First-principles data

With PBEsol, we obtain for V2HfBaO8 in P-3m1, #164 a ΔH_f of -2.91 eV per atom.
With r2SCAN, we obtain for HgCd5Mg4Te10 in C222, #21 a ΔH_f of -0.72 eV per atom.